First-principles data

Calculations on a V<sub>N</sub>-Si<sub>N</sub> pair in β-Si<sub>3</sub>N<sub>4</sub> (on the N site with 3 Si neighbours at a mean 1.74 Å and the N site with 3 Si neighbours at a mean 1.74 Å, net spin 0 μB at charge 0 and 1 μB at charge -1, in a metastable form at charge 0) with DD-r2SCAN (remark: one charge is never the lowest (negative U); such values missed their lab check) yield a photoluminescence linewidth at 0 K for recombination of a conduction-band electron with the defect in charge state 0 of 0.51 eV and a photoluminescence linewidth at 0 K for recombination of a valence-band hole with the defect in charge state -1 of 0.49 eV. Calculations on a Be<sub>Si</sub> center in diamond cubic Si (space group #227) (net spin 0 μB at charge 0 and 1 μB at charge -1) with HSE (remark: the spin is unsure; depends on the cell's size; such values missed their lab check) yield a photoluminescence linewidth at 0 K for recombination of a conduction-band electron with the defect in charge state 0 of 0.03 eV and a photoluminescence linewidth at 0 K for recombination of a valence-band hole with the defect in charge state -1 of 0.01 eV. Calculations on a Fe<sub>i</sub> center in 4H-SiC (net spin 0 μB at charge +2 and 1 μB at charge +1, in a metastable form at charge +1) with HSE (remark: a lower electronic state was found; such values missed their lab check) yield a photoluminescence linewidth at 0 K for recombination of a conduction-band electron with the defect in charge state +2 of 0.40 eV and a photoluminescence linewidth at 0 K for recombination of a valence-band hole with the defect in charge state +1 of 0.42 eV. Calculations on a V<sub>Si</sub> center in tetragonal HfSiO<sub>4</sub> (space group #141) (net spin 1 μB at charge -1 and 2 μB at charge -2, in a metastable form at charge -2) with HISS (remark: one charge is never the lowest (negative U); a lower electronic state was found; such values missed their lab check) yield a photoluminescence linewidth at 0 K for recombination of a valence-band hole with the defect in charge state -2 of 0.54 eV. Calculations on an Au<sub>Hf</sub> center in monoclinic HfO<sub>2</sub> (net spin 0 μB at charge +1 and 1 μB at charge 0, in a metastable form at charge 0) with DD-r2SCAN (remark: one charge is never the lowest (negative U); the host also self-traps holes; such values missed their lab check) yield a photoluminescence linewidth at 0 K for recombination of a valence-band hole with the defect in charge state 0 of 0.56 eV. With r²SCAN, we obtain for Br on O's site in alpha-quartz SiO2 (space group P3221) (net spin 1 μB at charge 0 and 0 μB at charge -1) (remark: such values missed their lab check) a photoluminescence linewidth at 0 K for recombination of a valence-band hole with the defect in charge state -1 of 0.65 eV. Calculations on a Te<sub>O</sub> center in baddeleyite (ZrO<sub>2</sub>) (on the O site with 4 Zr neighbours at a mean 2.21 Å, net spin 1 μB at charge +3 and 0 μB at charge +2, in a metastable form at charge +2) with r²SCAN (remark: it has rearranged away from the named sites; one charge is never the lowest (negative U); the host also self-traps holes; such values missed their lab check) yield a photoluminescence linewidth at 0 K for recombination of a valence-band hole with the defect in charge state +2 of 0.47 eV. Calculations on a vacancy of Ge next to interstitial F in zinc-blende SiGe (space group F-43m) (an ordered alloy, net spin 0 μB at charge +1 and 1 μB at charge 0) with HSE (remark: the same atoms are lower as another defect; one charge is never the lowest (negative U); such values missed their lab check) yield a photoluminescence linewidth at 0 K for recombination of a conduction-band electron with the defect in charge state +1 of 0.11 eV. Calculations on a V<sub>Al</sub>-Be<sub>Al</sub> pair in 2H-AlN (net spin 1 μB at charge +1 and 0 μB at charge 0, in a metastable form at charge 0) with DD-r2SCAN (remark: the same atoms are lower as another defect; such values missed their lab check) yield a photoluminescence linewidth at 0 K for recombination of a conduction-band electron with the defect in charge state +1 of 0.60 eV and a photoluminescence linewidth at 0 K for recombination of a valence-band hole with the defect in charge state 0 of 0.50 eV. Calculations on Sr on Ga's site in wurtzite GaN (space group P63mc) (net spin 1 μB at charge 0 and 0 μB at charge -1) with DD-r2SCAN (remark: such values missed their lab check) yield a photoluminescence linewidth at 0 K for recombination of a conduction-band electron with the defect in charge state 0 of 0.40 eV. Calculations on a V<sub>O</sub>-N<sub>O</sub> pair in monoclinic InGaZnO<sub>4</sub> (space group #10) (with its cations ordered, on the O site with 2 Ga + 2 Zn neighbours at a mean 1.99 Å and the O site with 2 Ga + 2 Zn neighbours at a mean 1.99 Å, net spin 1 μB at charge +2 and 0 μB at charge +1, in a metastable form at charge +2) with HSE (remark: the pair isn't bound at some charges; such values missed their lab check) yield a photoluminescence linewidth at 0 K for recombination of a conduction-band electron with the defect in charge state +2 of 0.48 eV. With DD-r2SCAN, we obtain for a V<sub>Ge</sub> center in alpha-Ge (net spin 0 μB at charge 0 and 1 μB at charge -1) (remark: the spin is unsure; depends on the cell's size; such values missed their lab check) a photoluminescence linewidth at 0 K for recombination of a valence-band hole with the defect in charge state -1 of 0.03 eV.